Simulation summary

[r²SCAN+rVV10] vacuum-separated Hf₀.₅Zr₀.₅O₂ (001) slab containing 2 cation planes and constructed from the tetragonal structure (space group P42/nmc), clean symmetry-constrained slab with alternating Hf and Zr planes, indexed to a 3.6 Å × 3.6 Å × 5.2 Å cell (remark: not checked against measurements; keeps its phase only while its symmetry is held; the k-mesh can miss a band edge): electron affinity from the bulk CBM, averaged over both surfaces = 2.67 eV
[r²SCAN+rVV10] Pca2_1 HfO₂ (001) slab in vacuum (8 cation layers), polar axis: c, cell area: 26 Å², adsorbed H₂O: 2 per face, H⁺ moved from positive to negative face: 1 (remark: not checked against measurements; sensitive to the arrangement of H; the k-mesh can miss a band edge): electron affinity (EA) based on the bulk conduction band edge, on the face with positive polarisation charge = 1.15 eV, electron affinity of the P− face measured from the bulk E_C = 0.23 eV
[one-shot HSE06 on r²SCAN+rVV10 orbitals and geometries] Pca2_1 ZrO₂ (101) slab in vacuum (8 cation layers), polar along c, each face carrying 3 HCl per 37 Å² surface cell (remark: not checked against measurements; it may have no barrier to the lower form; sensitive to the arrangement of H; only metastable; the k-mesh can miss a band edge): electron affinity (EA) based on the bulk conduction band edge, on the face with positive polarisation charge = 3.76 eV, electron affinity of the P− face measured from the bulk E_C = 4.14 eV